Simulation summary

We ran DD-PBE0 on HSE06 geometries on Ta substituting for Al (TaAl) in w-aluminum nitride (charge +1, spin 1/2, about Cs symmetry, nucleus: N with 3 Al at 1.91 Å and 1 Ta at 2.08 Å, 2.08 Å from the atom with the most spin) and found that its isotropic ¹⁴N hyperfine coupling a is -3.21 MHz, its axial ¹⁴N hyperfine coupling b (A∥ = a + 2b) is 2.30 MHz, its quadrupole coupling eQVzz/h of ¹⁴N is -0.50 MHz and its net spin on the atom (in its Voronoi cell) is 0.060 electrons.
When interstitial Rh in wurtzite GaN (space group P63mc) (charge +1, spin 1, about C3v symmetry, nucleus: N with 4 Ga at 1.92 to 2.13 Å and 1 Rh at 2.22 Å, 2.22 Å from the atom with the most spin, mean of 3 alike) is calculated with PBEsol on HSE06 geometries, the isotropic ¹⁴N hyperfine coupling a is 12.6 MHz, the axial ¹⁴N hyperfine coupling b (A∥ = a + 2b) is 1.87 MHz, the quadrupole coupling eQVzz/h of ¹⁴N is 1.19 MHz and the net spin on the atom (in its Voronoi cell) is 0.072 electrons.